First-principles data

According to HSE06 + Boltzmann transport with a constant relaxation time, Cd<sub>2</sub>La<sub>3</sub>As<sub>6</sub> in C2/m (relaxed using the r2SCAN functional, b the shortest axis and a the longest) (remark: the same calculation in r2SCAN missed its lab check on Hall coefficients for a constant mean free path; the mean Hall coefficient's sign depends on the scattering that is assumed; so anisotropic that a polycrystal's value can lie far from the mean; numerically unsure, as it hardly conducts in one direction) has a directionally averaged low-field Hall coefficient R<sub>0</sub> at T = 295 K of 2.07 ×10⁻¹⁰ m³/C.